First-principles data

xenotime-type lutetium phosphate by HSE06 => calculated min. direct gap 8.028 eV; vs expt.: band gap = 8.3 eV
AsMgPd2 (#225) by HSE06 => D(E) averaged from about 0.2 eV below to about 0.2 eV above EF 0.279 states/eV per atom, average electron speed at the Fermi level 8.522 10⁵ m/s
Mo3W5 (C2) by PBEsol => bulk modulus K 307 GPa
BiIn2Sb (#115) by PET-OMAD-S (machine-learned potential) => Voigt–Reuss–Hill shear modulus 17.43 GPa, isotropic Young's modulus in the Voigt–Reuss–Hill (VRH) scheme 45.07 GPa, C11 62.34 GPa, C12 16.26 GPa, C13 29.04 GPa, C33 53.19 GPa
AgNaSe4Y2 (#10), uniaxially strained by -1% along [010] by r2SCAN0 => atomic volume 24.5 Å³ per atom
tungsten ditelluride (#160), (0001)-plane biaxial strain: -1.5% by r2SCAN+rVV10 => atomic volume 25.5 Å³ per atom
CaSb2Sr2 (#36) by PET-OMat-S (machine-learned potential) => Voigt–Reuss–Hill shear modulus 16.30 GPa, isotropic Young's modulus in the Voigt–Reuss–Hill (VRH) scheme 40.73 GPa, Voigt-Reuss-Hill Poisson ratio ν_VRH 0.250, longitudinal wave speed cL in a polycrystal 3.494 km s⁻¹, transverse wave speed cT in a polycrystalline solid 2.018 km s⁻¹, Debye temperature derived from elastic moduli 198.2 K
H4LuY (#129), superlattice period 2 + 2 by r2SCAN => calculated VBM–CBM gap 0.00 eV
C4HfSi2V (#156) by WC => D(E) averaged from about 0.2 eV below to about 0.2 eV above EF 0.283 states/eV per atom
LuSbTe (#139) by MACE-MPA-0 (machine-learned potential) => C44 24.33 GPa, Voigt-Reuss-Hill Poisson ratio ν_VRH 0.277, longitudinal wave speed cL in a polycrystal 3.518 km s⁻¹, transverse wave speed cT in a polycrystalline solid 1.952 km s⁻¹, Debye temperature derived from elastic moduli 214.2 K
AlLaSi (#187) by PBEsol => softest optical mode frequency at q = 0 (negative if unstable) 104.5 cm⁻¹
Pd2Cl5F3 (Cm) by PET-MAD-S 1.6 (machine-learned potential) => Voigt–Reuss–Hill shear modulus 15.77 GPa, isotropic Young's modulus in the Voigt–Reuss–Hill (VRH) scheme 40.86 GPa, frequency of the highest optical mode at Γ in the computed cell 610.0 cm⁻¹, alloy formation enthalpy from the I41md parent compounds PdF4 and PdCl4 15.86 meV per atom, Voigt-Reuss-Hill Poisson ratio ν_VRH 0.296, longitudinal wave speed cL in a polycrystal 3.755 km s⁻¹
AlAu2Ti (#194) by r2SCAN => atomic volume 17.2 Å³ per atom
WZrS2Se2 (P3m1), +1.6% biaxial strain in the (0001) plane, other dimensions held by HSE12s => calculated VBM–CBM gap 0.00 eV
AgAl4 (P-6m2) by HSEsol => calculated VBM–CBM gap 0.00 eV
InO4W (#14) by rev-vdW-DF2 (remark: doubtful: it includes the strain energy of another functional's geometry) => enthalpy of formation -1.98 eV per atom